First-principles data

AlNiZr (space group P6_3/mmc, #194)
functional: DFT-r2SCAN
cell parameter a: 4.460 angstrom
lattice parameter c: 5.490 angstrom
crystallographic density Dx: 6.212 g/cm^3
average nearest-neighbor distance: 2.632 angstrom

ordered Ge0.2Si0.8 (space group I-4m2, #119), at 1 GPa
functional: evGW@r²SCAN
computed minimum vertical band gap: 1.131 eV

TiHf3Zr4Ge4 (space group I-42m, #121), on the lattice of Zr4TiNb3Ge4
functional: DFT-PBEsol
N(E) within ~0.4 eV of EF: 0.671 states/eV per atom

NiLa2Sb (space group Amm2, #38)
functional: PBEsol+DMFT
largest persistent d-electron local moment in the paramagnet: 0.106 Bohr magnetons
largest instantaneous d-shell magnetic moment: 1.025 Bohr magnetons
ratio of the quasiparticle effective mass to the band mass: 1.148

LuZrN2 (space group R-3m)
functional: MS0
N(E) within ~0.2 eV of EF: 0.230 states/eV per atom
Fermi velocity averaged over the Fermi surface: 8.463 10⁵ m/s

CsKAuP (space group P21/m)
functional: PET-OMat-S (machine-learned potential)
isotropic shear modulus μ (Hill approximation): 3.73 GPa
E_VRH: 10.31 GPa
maximum zone-centre vibrational frequency of the computational cell: 280.7 cm-1
VRH Poisson's ratio: 0.383
polycrystalline longitudinal sound velocity: 1.990 km s⁻¹
transverse acoustic velocity vT in polycrystalline form: 0.866 km s⁻¹

Al3ZnHf2 (space group R-3m, #166)
functional: PET-MAD-S 1.6 (machine-learned potential)
lowest Γ-point phonon frequency excluding acoustic modes (imaginary reported as negative): 123.0 cm-1

SnCoFeV (space group F-43m, #216)
functional: SevenNet-l3i5 (machine-learned potential)
average volume per atom: 13.6 Å³/atom

TiNb2Si2 (space group P4/mbm)
functional: PET-MAD-S 1.6 (machine-learned potential)
elastic tensor component C44: 113.0 GPa
VRH Poisson's ratio: 0.216
polycrystalline longitudinal sound velocity: 7.066 km s⁻¹
transverse acoustic velocity vT in polycrystalline form: 4.253 km s⁻¹
Debye temperature ΘD from the average sound velocity: 560.4 K

PtMo2Ti (space group F-43m, #216)
functional: DFT-r2SCAN
formation energy per atom: -0.25 eV per atom

Zn2MgSSe2 (space group Imm2, #44)
functional: DFT-PBEsol
average volume per atom: 22.5 Å³/atom

BiCuOTe (space group P4/nmm, #129), +0.75% uniaxial strain along [100]
functional: DFT-HSE06
computed minimum vertical band gap: 0.692 eV
strain energy: 0.367 meV per atom
longitudinal stress in uniaxial tension (+) or compression (−): 0.807 GPa

ZnAuAgMgCa (space group C222_1, #20)
functional: WC
N(E) within ~0.2 eV of EF: 0.488 states/eV per atom

Al2Ga2InN5 (space group Imm2, #44)
functional: DFT-PBEsol
remark: doubtful
orientationally averaged effective hole mass (harmonic average): 0.523 m_e

Ru2TaGe (space group Fm-3m, #225)
functional: TM
N(E) within ~0.2 eV of EF: 1.356 states/eV per atom
Fermi velocity averaged over the Fermi surface: 1.948 10⁵ m/s

SnAg2F6 (space group P-31m, #162), on the lattice of Na2SnF6
functional: DFT-PBEsol
computed energy gap: 0.70 eV

GaCuMg4 (space group I422, #97)
functional: PET-MAD-S 1.6 (machine-learned potential)
remark: without LO-TO splitting
highest-frequency Γ mode without LO–TO splitting: 268 cm-1

Al2In2PSb3 (space group R3m, #160), -3% biaxial strain in the (0001) plane, other dimensions held
functional: DFT-PBEsol
remark: without LO-TO splitting
highest-frequency Γ mode without LO–TO splitting: 423 cm-1

Cd3Zn2Te5 (space group R3m), -1.5% uniaxial strain along [11-20]
functional: PET-OMat-S (machine-learned potential)
remark: without LO-TO splitting
highest-frequency Γ mode without LO–TO splitting: 177 cm-1

Zn2SnGeSb4 (space group I-4)
functional: DFT-HSE06
computed minimum vertical band gap: 0.457 eV
orientationally averaged effective hole mass (harmonic average): 0.066 m_e

AlB2-type niobium diboride
functional: DFT (LDA)
remark: without LO-TO splitting
highest-frequency Γ mode without LO–TO splitting: 832 cm-1

LT-zirconium molybdate
functional: DFT-r2SCAN
lowest Γ-point phonon frequency excluding acoustic modes (imaginary reported as negative): 31.40 cm-1
average high-frequency dielectric constant: 3.462
isotropically averaged refractive index n(λ → ∞): 1.861

CoAuS2 (space group P6_3/mmc, #194)
functional: M11-L
computed energy gap: 1.06 eV

L12 Co3Cr (space group Pm-3m, #221)
functional: DFT-r2SCAN
net magnetic moment μ: 1.14 μB per atom

Sc4C2SbP (space group P-6m2, #187)
functional: PET-OMat-S (machine-learned potential)
formation energy per atom: -0.83 eV per atom

PdCuSc2 (space group Fm-3m, #225)
functional: DFT-HSE06
average volume per atom: 17.7 Å³/atom

CuPdCa2P2 (space group P-6m2, #187)
functional: HISS
lowest Γ-point phonon frequency excluding acoustic modes (imaginary reported as negative): 85.58 cm-1

ScNbS4 (space group P2/c)
functional: DFT-PBEsol
remark: doubtful: the gap is so narrow that the bands may be crossed or inverted
computed energy gap: 0.10 eV

Al3GaYN5 (space group Imm2, #44)
functional: PET-OMat-S (machine-learned potential)
lowest Γ-point phonon frequency excluding acoustic modes (imaginary reported as negative): 97.77 cm-1

MgCaAsCl (space group R-3m, #166), at 3 GPa
functional: DFT (LDA)
computed energy gap: 1.95 eV

FeIrSrB2 (space group I-4m2, #119)
functional: DFT-HSE06
remark: doubtful
lowest Γ-point phonon frequency excluding acoustic modes (imaginary reported as negative): 88.44 cm-1

AlCa (space group Cmcm, #63)
functional: DFT-r2SCAN
remark: doubtful: it relaxed to a cell whose proportions differ from the given one's by over 8%
average volume per atom: 27.9 Å³/atom